Simulation summary

Crystal, System, Functional, Remark, Initial-state Ge 2p BE shift due to the defect for the atom with the lower of 2 distinct values 1.9 Å from its center [eV], Initial-state Ge 2p BE shift due to the defect for the atom with the higher of 2 distinct values 1.9 Å from its center [eV], "Defect-induced Ge 2p core-level binding-energy shift without final-state effects, for an individual atom 2.0 Å from the defect centre [eV]", "Defect-induced O 1s core-level binding-energy shift without final-state effects, for an individual atom 2.8 Å from the defect centre [eV]", "Defect-induced ΔE_B(Ge 2p) (initial state, averaged over 2 atoms 3.3 Å from the defect center) [eV]", "Defect-induced O 1s core-level binding-energy shift without final-state effects, for an individual atom 3.4 Å from the defect centre [eV]"
Al2O3 film on the Ge(001) substrate, "Ge dangling bond (backed by three Ge) with N in place of the Ge (charge 0; 1.1 Å into the Ge from the interface; nearest its centre are N at 0.0 Å, Ge at 1.9 Å and Ge at 1.9 Å) in a stack", PBEsol on HSE06 geometries, atoms' shifts narrowly missed their lab check; one small model of the interface, 0.27, 0.36, 0.20, 0.22, -0.07, -0.12